Calculated properties

| Compound | Symmetry | System | Method | Remark | Surface energy [J/m2] |
|---|---|---|---|---|---|
| EuZn₃ | Fm-3m | (110) surface, film 7.0 angstroms in thickness | PW91 | doubtful: it includes the strain energy of another functional's geometry | 0.6 |
| Hg₃SeTe₂ | I-4m2 | (100) surface, film 4.5 angstroms in thickness | GGA-PBE | doubtful: it includes the strain energy of another functional's geometry | 0.1 |
| Cs₂TiCl₃Br₃ | R3m | (11-20) surface, film 7.4 angstroms in thickness | GGA-PBEsol | - | 0.1 |
| RhNi₂Al₃ | C2/m | (001) surface, film 12.4 angstroms in thickness | GGA-PBE | doubtful: it includes the strain energy of another functional's geometry | 1.5 |